First-principles data

* Heusler Ni₂CuSb: PBEsol average DOS within approximately ±0.4 eV of the Fermi level 0.518 states/eV per atom
* TiNi₅Si in P4/mmm, #123, Ag replacing Ni (Ag_Ni) (12-fold site), 1 out of 20: HSE06 average DOS within approximately ±0.4 eV of the Fermi level 0.377 states/eV per atom
* Nb₄CoP in P4/mcc, #124, As replacing P (As_P), 1 out of 4: r2SCAN average DOS within approximately ±0.4 eV of the Fermi level 0.795 states/eV per atom
* Ca₄MgAg in P4/mmm, #123, neutral Ag self-interstitial (Agᵢ), 24-site supercell: LDA average DOS within approximately ±0.4 eV of the Fermi level 0.857 states/eV per atom
* LaYAsSb in R3m, neutral As-on-Sb antisite, 28-atom cell: HSE06 average DOS within approximately ±0.4 eV of the Fermi level 0.085 states/eV per atom
* LaPdIn₄Ga₂ in P4/mmm, #123, neutral H interstitial defect (Hᵢ), 32-site supercell: r2SCAN+D3(BJ) average DOS within approximately ±0.4 eV of the Fermi level 0.276 states/eV per atom
* Y₄Ir₄Ga in C2/m, #12, neutral Y vacancy defect (Vac_Y) (7-fold site), 27-site supercell: r2SCAN average DOS within approximately ±0.4 eV of the Fermi level 0.525 states/eV per atom
* Y₄Rh₃Au in P4/mmm, #123, neutral Y vacancy defect (Vac_Y) (8-fold site), 32-site supercell: r2SCAN average DOS within approximately ±0.4 eV of the Fermi level 0.522 states/eV per atom
* Zr₆NbMoC₈ in C2/m, #12: optB88-vdW average DOS within approximately ±0.4 eV of the Fermi level 0.264 states/eV per atom
* HfB12 in Fm-3m: TM average DOS within approximately ±0.4 eV of the Fermi level 0.100 states/eV per atom
* LaYBiTe in R3m: HSE12s average DOS within approximately ±0.4 eV of the Fermi level 0.368 states/eV per atom
* Ti₃CrN₄ in Pmmm, #47, Mn replacing Ti (Mn_Ti) (site 2 of 2), 1 out of 12: r2SCAN+rVV10 average DOS within approximately ±0.4 eV of the Fermi level 0.359 states/eV per atom, electron spin polarization in an energy window around EF -7.01 %, total spin moment ms of the cell 13.04 μ_B, maximum local spin moment 3.793 μ_B
* Zr4RuAlC2 in P-6m2, Ge substituting for C, 1 in 8: MS1 average DOS within approximately ±0.4 eV of the Fermi level 0.535 states/eV per atom
* Sr2Pd5P2 in P4/mmm: SG4 average DOS within approximately ±0.4 eV of the Fermi level 0.377 states/eV per atom
* PrCoGe in P4/nmm: r2SCAN average DOS within approximately ±0.4 eV of the Fermi level 1.093 states/eV per atom, electron spin polarization in an energy window around EF 53.49 %, maximum local spin moment 1.943 μ_B
* TiSi2 in P3212, Ga substituting for Ti, 1 in 9: r2SCAN average DOS within approximately ±0.4 eV of the Fermi level 0.364 states/eV per atom